Simulation summary

thermal ALD of W on W(110) from W(CH3)6, then HCOOH, doses: 10 Pa for 2 s then 100 Pa for 10 s, with 5 s purges / a mean-field microkinetic model on optB88-vdW//rev-vdW-DF2 (worse than guessing on published processes) (remark: this model missed its lab check; the model has no sink for the precursor's carbon, so any that stays limits growth; saturation is unsure, as dense layers rebuild the surface; no growth of W, with solid C favoured; that may be false, as this functional puts deposition too far uphill; deposition starts late, within 200 more cycles) / net W atom uptake per ALD cycle at 400 °C 0.00 atoms/nm²
Cu(100) clean surface, reaction ZnEt2 → ZnEt* + Et* (dissociative adsorption), 1.01 nm² cell / rev-vdW-DF2//r²SCAN+rVV10 (remark: not checked against measurements) / reaction energy with the separated reactants as the zero of energy, to the product -1.15 eV / energy of the product at the best site found, relative to the separated reactants -1.29 eV
low-cristobalite SiO$_2$ (101) facet carrying trimethylsilyloxy groups at 2.4/nm² and OH at 2.4/nm², C atom (in a molecule with no bond to the surface; bonded to 3 C) of intact adsorbed benzaldehyde, coverage 0.61 per nm² / r²SCAN ΔSCF on r²SCAN+rVV10 geometries (remark: not checked against measurements; one of several forms of this termination; at best metastable, as a reacted form is lower) / core-level C 1s binding-energy shift (relative to C bonded to 3 C in gaseous benzaldehyde) -0.56 eV / initial-state part of the C 1s shift (relative to C bonded to 3 C in gaseous benzaldehyde) 0.22 eV / final-state (screening) part of the C 1s shift (relative to C bonded to 3 C in gaseous benzaldehyde) -0.78 eV
alpha-aluminium oxide (R$\bar{3}$c, #167), pair made of a Hf-on-Al substitution and a F-on-O substitution, in its lowest form at each charge / HSE06 (remark: the supercell may bias an open shell's anisotropy; not checked against measurements) / ΔE$_f$ (q = +1, E$_F$ = E$_{VBM}$) at a hydrostatic volume change ΔV/V$_0$ = -1.5% 334 meV / ΔE$_f$ (q = +1, E$_F$ = E$_{VBM}$) at a hydrostatic volume change ΔV/V$_0$ = +1.5% -327 meV / formation enthalpy change of the defect in charge state +1 with -2% equibiaxial strain in the (001) plane, Fermi energy at the valence-band edge 598 meV / formation enthalpy change of the defect in charge state +1 with +2% equibiaxial strain in the (001) plane, Fermi energy at the valence-band edge -428 meV / formation enthalpy change of the defect in charge state +1 with uniaxial loading along [100] to -1% strain, preferred orientation, Fermi energy at the valence-band edge 65 meV / formation enthalpy change of the defect in charge state +1 with uniaxial loading along [100] to +1% strain, preferred orientation, Fermi energy at the valence-band edge -130 meV